Simulation summary

Formula  Space group  Case  Method  Remark  Formation energy E_f [eV]
cubic Ni6In2C  Fm-3m, No. 225  neutral In-site vacancy (VIn), 36-atom simulation cell, with respect to the elemental phases  PET-OMat-S (machine-learned potential)  -  1.85
trigonal SrMnAsO6  P312, No. 149  neutral O interstitial (O(i)), 27-atom simulation cell, with respect to the elemental phases  OFR2  doubtful: it includes the strain energy of another functional's geometry  1.29
cubic perovskite CsCdCl3  -  neutral Cs interstitial (Cs(i)), 40-atom simulation cell, with respect to the elemental phases  GGA-PBEsol  -  0.09
VMoNbS6  -  neutral S-site vacancy (v(S)) (next to 1 Mo and 2 Nb) in a sheet, 27-atom simulation cell, with respect to the elemental phases  r2SCAN+rVV10  -  3.04
triclinic In4Al2P5Sb  P1, No. 1  neutral Sb interstitial (Sb(i)), 48-atom simulation cell, with respect to the elemental phases  AM05  doubtful: it includes the strain energy of another functional's geometry  3.45
tetragonal Ti12AgZn3  P4/mmm, No. 123  neutral Zn-site vacancy (VZn) (site 2 of 2), 32-atom simulation cell, with respect to the elemental phases  PET-OMat-S (machine-learned potential)  -  2.72
trigonal VHfTaC3  P3m1, No. 156  neutral Ta on the vanadium site (Ta(V)) (site 2 of 2), 48-atom simulation cell, with respect to the elemental phases  HSE  doubtful: it includes the strain energy of another functional's geometry  -0.96
cubic Ba2SnBiO6  Fm-3m, No. 225  neutral Ba-site vacancy (VBa), 40-atom simulation cell, with respect to the elemental phases  AM05  doubtful: it includes the strain energy of another functional's geometry  6.39